Calculated properties

1. SiHCl₃ adsorbed on the Ru/Si-terminated (110) facet of RuSi with CsCl-type structure at an Si precoverage of 14.4 per nm², lateral cell area: 0.97 nm²: rev-vdW-DF2 (remark: this method missed its lab check on clean surfaces; an adsorbed state may be short-lived; it may split as it lands; it binds differently on the clean surface) shift in adsorption energy vs. the clean surface (positive if weaker) -0.02 eV
2. ordered Hf₀.₅Zr₀.₅O₂ in Pc, C–Sr complex (CO–SrHf), chemically ordered alloy, most stable configuration at every charge state: HSE06 hybrid DFT (remark: not checked against measurements) lowest principal value of the force dipole tensor at defect charge q = 0 (positive when it dilates the crystal) 15.7 eV, intermediate eigenvalue of the elastic dipole tensor in charge state 0 (positive for lattice expansion) 23.8 eV, maximum eigenvalue of the elastic dipole tensor Pij for q = 0 (positive = expansive) 36.0 eV
3. decomposition of adsorbed RhCl(CO) to adsorbed RhCl and adsorbed CO on Rh(211) with 15.0 preadsorbed O atoms per nm², lateral cell area: 1.07 nm²: rev-vdW-DF2 (remark: this method missed its lab check on clean surfaces' barriers; the surface itself rearranges; the layer rearranges into a higher form than its reference, and a lower one may exist; the search may have missed a lower arrangement of the layer) activation energy from the adsorbed reactant 2.31 eV
4. AlH₃Cl(ads) → AlH₂Cl(ads) + H(ads) on Al/Cu-terminated η2-CuAl(001) in the b < c < a axis setting: optB88-vdW//rev-vdW-DF2 (remark: the same calculation in rev-vdW-DF2 missed its lab check) activation energy from the adsorbed reactant 0.44 eV
5. monoclinic Ga₂O₃, S on the O site (SO), charge +3, spin 1/2, on the O site with 3 Ga at a mean 1.91 Å, about C1 symmetry, nucleus: Ga with 5 O at 1.88 to 2.03 Å, 2.92 Å from the atom with the most spin: HSE06 hybrid DFT (remark: this charge is never the stable one; the isotropic part lacks core polarization) smallest-magnitude principal value of the ⁶⁹Ga hyperfine tensor -17.5 MHz, ⁶⁹Ga A-tensor eigenvalue of intermediate magnitude -20.6 MHz, ⁶⁹Ga A-tensor eigenvalue of largest magnitude -20.8 MHz
6. rutile MgF2 in P42/mnm, Br on F's site: DD-RSH-CAM (remark: a charge may not be stable; the host's gap may be too wide) (+2/+1) thermodynamic transition level above the valence band edge 5.18 eV, (+2/+1) thermodynamic transition level below the conduction band edge 9.04 eV, (+1/0) thermodynamic transition level above the valence band edge 5.41 eV, (+1/0) thermodynamic transition level below the conduction band edge 8.80 eV
7. Ge–Si bond oxidation by peracetic acid in water (Ge(OH)₃–SiH₃ cluster model of SiGe), 3 more waters included explicitly, 1 mol dm⁻³ etchant, oxidation proceeds stepwise: PBE0-D3(BJ)/SMD//B3LYP-D4 (remark: this method missed its lab check) Gibbs energy of the first transition state relative to the separated reactants (Si-O forms, Ge-Si breaks and 3 H transfers, 25 °C) 60.5 kJ/mol, G(intermediate) − G(separated reactants) at 25 °C (bond cleaved, no new bond in its place) 20.9 kJ/mol, Gibbs energy of the second transition state relative to the separated reactants (Ge-O forms, O-O breaks and H transfer, 25 °C) 36.9 kJ/mol
8. cubic ordered In₀.₂₅Al₀.₇₅As in P4̄3m, Ti on the In site (TiIn), atomically ordered alloy: r2SCAN meta-GGA (remark: the spin is unsure) number of unpaired electrons in the +1 charge state 0.0, number of unpaired electrons in the 0 charge state 1, number of unpaired electrons in the -1 charge state 2, μ_Ti in the PAW sphere at defect charge state q = 0 0.90 Bohr magnetons, μ_Ti in the PAW sphere at defect charge state q = -1 1.51 Bohr magnetons
9. ZrO₂ in the polar orthorhombic Pca2_1 phase, film orientation (011), biaxial strain 0%, switching mode uniform, path via Pbcm with O through the cation planes: HSE06 on r2SCAN+rVV10 geometries computed electronic band gap (at the transition state) 5.6 eV
10. Si monovacancy in the vicinity of the Si₀.₇₅Ge₀.₂₅(110)/SiO₂ interface with Si₀.₇₅Ge₀.₂₅ biaxially strained to the Si lattice parameter, Si₀.₇₅Ge₀.₂₅ side of interface 2, d = 0.8 Å, NN = 1 O + 3 Si: HSE06 hybrid DFT (remark: one site in one model; one charge is only metastable; includes a wider rearrangement of the stack; not converged with the cell's size; this method missed its lab check) (-1/-2) charge transition level above the VBM of Si₀.₇₅Ge₀.₂₅ 1.49 eV, thermodynamic transition level (-1/-2), energy below the conduction band edge of Si₀.₇₅Ge₀.₂₅ -0.60 eV, -1/-2 CTL referenced to the VBM of amorphous SiO₂ 5.36 eV, thermodynamic transition level (-1/-2), energy below the conduction band minimum of amorphous SiO₂ 2.11 eV
11. cubic Al₂Pt in Fm3̄m, In on the Pt site (InPt), Δμi ≤ 0 and vacancy E_f ≥ 0 as the only bounds on the rich limits, no limits from other compounds: RPBE on r2SCAN geometries (remark: not checked against measurements) solution energy of In under Pt-rich conditions, relative to bulk In 3.20 eV, solution energy of In under Al-rich conditions, relative to bulk In 0.56 eV
12. alpha-GeTe, N on the Te site (NTe): DD-RSH-CAM (remark: a charge may not be stable; a further charge may be stable; this method missed its lab check) lower limit of the stable charge states -3 e
13. porous methylated silica glass (SiCOH) containing two CH3 groups per three Si (modeled by Si₂₇C₁₈O₄₅H₅₄), reaction Si-CH3 + HBr → Si-Br + CH4 of one molecule with one Si-CH3 bond, once the molecule has reacted with one 1.84 Å bond taken as typical, where the attacked silicon was bonded to 3 O and 1 C and the departing carbon to 3 H and 1 Si, making angles of 110°, 111° and 112° with the bond: r2SCAN+rVV10 (remark: the glass is a bond-switching model) Bader charge on the attacked Si atom 3.16 e, Bader charge on the Br atom of the molecule -0.72 e
14. periclase (MgO), N–Ti complex (NO–TiMg), charge -1, spin 1, about C2 symmetry, nucleus: O with 6 Mg at 2.06 to 2.14 Å, 4.71 Å from the atom with the most spin, mean of 2 alike: DD-PBE0 on HSE06 geometries isotropic hyperfine interaction with the oxygen-17 nucleus -0.76 MHz, anisotropic ¹⁷O hyperfine coupling constant b (A∥ = a + 2b) -0.15 MHz, ¹⁷O NQCC 0.46 MHz, atomic spin population (Voronoi partitioning) 0.001 electrons
15. hydroxylated wurtzite ZnO(0001), with 5.6 bridging OH per nm², O atom (in C2H7OSn; bonded to H and Sn, and to Zn of the surface; donating an H bond to O) of the adsorbed product of the step O-SnMe3* + H2O → O-SnMe2(OH)* + CH4 (earlier: SnMe4 binds at O-H and loses Me as CH4), coverage 0.92 per nm²: HSE06 ΔSCF on r2SCAN+rVV10 geometries (remark: its lab check passed, but had no case like this; the slab has an unscreened polarization field; the slab's own field lowers the top's lines by roughly 0.2 eV against the substrate's; the product may have lower forms) O 1s core-level binding energy (CLBE, from the surface's pre-adsorption vacuum level, aligned to one measured peak) 534.44 eV, O 1s binding energy shift relative to the substrate peak 1.32 eV
16. amorphous In-Ga-Zn oxide (In:Ga:Zn = 1:2:1), O atom (bonded to 3 Ga and 1 Zn; 3.51 Å from the defect) at interstitial H (charge -1; as a hydroxyl; nearest metals Ga at 2.5 Å, Ga at 2.5 Å, Ga at 2.8 Å, In at 2.8 Å and In at 3.0 Å): LAK on r2SCAN geometries (remark: such values missed their lab check; a learned potential made the glass; it may ionize in a larger cell; metals trap two of the electrons, and in HSE06 such forms are almost never as stable as charge +1; includes a lasting rearrangement of the glass) NQCC C_Q for ¹⁷O -2.11 MHz
17. wurtzite GaN in P6₃mc, Fe–Si complex (FeGa–SiGa), charge 0, C1 symmetry, local vibrational mode: the 6th highest of 8, in a phonon gap: r2SCAN meta-GGA kinetic energy distribution (KED) fraction for the Si atom in the defect 0.42, mode kinetic energy fraction on N at 1.74 Å from the defect's Si 0.09, kinetic energy distribution (KED) fraction for the most strongly contributing of 3 N atoms located 1.79 Å from the defect Si 0.09, kinetic energy fraction of the mode localized on a Ga atom near the defect 0.07, KE(N)/KE(mode) for N at 1.79 Å from defect Si (2nd highest ratio of 3 such atoms) 0.06, kinetic energy distribution (KED) fraction for the 3rd most contributing of 3 N atoms located 1.79 Å from the defect Si 0.05
18. C-type O₃Sc₂, Ni interstitial (Niᵢ): HSE06 hybrid DFT (remark: a lower state may be missing; this method missed its lab check on levels) PL FWHM (300 K, hole capture, initial charge +1) 0.74 eV
19. amorphous SiO₂ with 4.1 OH groups per square nanometer, reaction O-H* + O-SiH2Me* → (O)2SiHMe* + H2 (later ligand exchange; following O-H* + SiH3Me → O-SiH2Me* + H2; the grafted Si is bonded to one O of the surface), lateral cell area of 1.45 nm²: ωB97M-V//r2SCAN+rVV10 with a CCSD(T) cluster correction (remark: r2SCAN+rVV10 missed its lab check on barriers; one patch of a glass that a learned potential made) reaction barrier 1.63 eV, reverse barrier from the adsorbed products 2.44 eV
20. a-InGaZnO (In:Ga:Zn = 2:1:1), In atom (bonded to 5 O; 2.79 Å from the defect) at an O vacancy holding two H (charge +2; as one H on metal and a hydroxyl; the missing O was bonded to 1 In, 2 Ga and 1 Zn; nearest metals Ga at 1.7 Å, Zn at 2.0 Å, In at 2.2 Å, Ga at 2.9 Å and In at 3.8 Å): r2SCAN meta-GGA (remark: such values missed their lab check, which had only other elements; a learned potential made the glass) ¹¹⁵In quadrupolar coupling constant C_Q -109 MHz, electric field gradient asymmetry parameter 0.72
21. an N dangling bond (backed by two Si) with added F near the interface of Si3N4 on the polar faces of Al0.25Ga0.75N, 4.6 Å into the amorphous Si3N4 from interface 2, the N face, (000-1), of Al0.25Ga0.75N against Si3N4: HSE06 hybrid DFT (remark: one site in one model; the site was built around H, so may be tight; a lower structure may be missing; a nearby site is lower; a lower state of another sort isn't counted; not checked against measurements) F binding energy, EF at the center of the Al₀.₂₅Ga₀.₇₅N band gap, reference interstitial F 4.7 Å into amorphous Si₃N₄, positive when bound -0.54 eV
22. hexagonal Si₂Ta in P6₂22: PBEsol + non-self-consistent spin-orbit coupling on rescaled r2SCAN geometries (remark: not checked against measurements) area-normalised bulk conductance in the ballistic limit ([12̄10] direction, 300 K) 0.372 ×10¹⁵ S/m²
23. wurtzite AlN in P63mc, Ca on Al's site next to Ga on Al's site, charge +1, spin 1, about C1 symmetry, nucleus: Al with 4 N at 1.85 to 1.93 Å, 1.93 Å from the atom with the most spin: DD-PBE0 on HSE06 geometries (remark: the isotropic part lacks core polarization) isotropic hyperfine parameter a for ²⁷Al -11.3 MHz, b(²⁷Al) = (A∥ − A_iso)/2 0.47 MHz
24. substitutional rhenium on an tantalum site in a-Cu₅₀Ta₅₀, averaged over the different sites: r2SCAN meta-GGA (remark: not checked against measurements; a learned potential made the glass; only 2 sites gave a value) E_sub (vs. bulk Re and bulk Ta) -0.20 eV
25. ferroelectric orthorhombic HfO₂, Ti on the Hf site (TiHf), charge +2, spin 1, about C1 symmetry, nucleus: O with 3 Hf at 2.02 to 2.22 Å, 2.66 Å from the atom with the most spin: HSE06 hybrid DFT (remark: a lower, rearranged state exists; the electron may be partly the host's own) isotropic hyperfine interaction with the oxygen-17 nucleus -4.84 MHz, anisotropic ¹⁷O hyperfine coupling constant b (A∥ = a + 2b) -4.66 MHz, ¹⁷O NQCC 2.03 MHz, asymmetry parameter η 0.52, atomic spin population (Voronoi partitioning) 0.058 electrons, integrated s spin density inside the atomic PAW sphere 0.002 electrons
26. β-Si3N4 in P63/m, Ag on Si's site, charge -2, spin 1/2, about Cs symmetry, nucleus: Si with 4 N at 1.66 to 1.75 Å, 3.13 Å from the atom with the most spin: PBEsol on HSE06 geometries atomic spin population (Voronoi partitioning) 0.005 electrons
27. 4H-CSi, Pt on the Si site (PtSi), 4H phase, -2 charge state, spin-1 state, on the Si h site, near-C_3v geometry: HSE06 hybrid DFT (remark: the ground state is unsure) sum of C atomic spin populations 0.94 electrons, sum of Pt atomic spin populations 0.77 electrons, sum of Si atomic spin populations 0.29 electrons
28. SiH₃SiH₂ adsorbed on a Co/Si-terminated CoSi(100) slab already carrying 1.3 iPr-amd per nm², 1.56 nm² cell, iPr-amd: N,N'-diisopropylacetamidinate: rev-vdW-DF2 (remark: this method missed its lab check on clean surfaces; the clean surface's cell may differ in width) shift in adsorption energy vs. the clean surface (positive if weaker) -0.11 eV
29. Gd-doped polar orthorhombic ZrO₂ (Pca2₁) with Gd on 12.5% of cation sites and charge-compensating vacancies on 3.12% of O sites, εxx = εyy = -2% referred to the polar phase's (001) plane, this phase's own lowest-energy orientation, one SQS realization, Zr₂₈Gd₄O₆₂: r2SCAN+rVV10 (remark: not checked against measurements) shortest axis of the pseudocubic unit cell 5.008 Å, intermediate pseudocubic lattice parameter 5.187 Å, maximum pseudocubic lattice parameter 5.333 Å
30. a bilayer of GaSe-type GaInSe2 (Se-Ga-In-Se from the bottom) in AbbA BccB stacking, sites lettered from the bottom, anions in capitals: r2SCAN+rVV10 (remark: not checked against measurements) out-of-plane potential difference (top minus bottom, in vacuum) -505.1 mV, transferred electron density Δn (bottom layer → top layer) 0.11 ×10¹² cm⁻²
31. amorphous In-Zn oxide (In:Zn = 5:1), O atom (bonded to 4 In; 3.38 Å from the defect) at an O vacancy (charge +2; the missing O was bonded to 4 In; nearest metals In at 2.3 Å, In at 2.7 Å, In at 2.7 Å, In at 2.8 Å and In at 3.4 Å): r2SCAN meta-GGA (remark: not checked against measurements; a learned potential made the glass; without the cell's charged background, about 0.2 eV higher per unit of positive charge; with the core hole its sign may differ) initial-state ΔBE(O 1s) vs. the O mean in the defect-free film 0.22 eV, O 1s binding energy shift in the initial-state approximation, relative to the same atom without the defect 0.04 eV
32. Mo(110) (clean surface), C atom (bonded to H and 2 C, and to Mo of the surface; C-C 1.44 to 1.46 Å, C-surface Mo 2.20 Å; one of 3 alike) of intact adsorbed PhSH, adsorption density 0.89 nm⁻²: RPBE ΔSCF on r2SCAN+rVV10 geometries (remark: not checked against measurements; at best metastable, as a reacted form is lower) core-level C 1s binding-energy shift (relative to C bonded to H and 2 C in gaseous PhSH, a mean over 3 such atoms, after adding the adsorbate-free surface's work function) -1.64 eV